Computed values

Q: What does DFT-r2SCAN give for an N vacancy decorated with 2 H atoms in the interfacial region of Al2O3 on GaN(0001) (depth 0.9 Å in the GaN, N-polar (000-1) face against Al2O3, interface 2) (remark: one site in one model; a metastable level in HSE06; the same calculation in HSE06 missed its lab check)?
A: The thermodynamic charge-state transition energy (+2/+1) from the valence band top of GaN is 0.89 eV.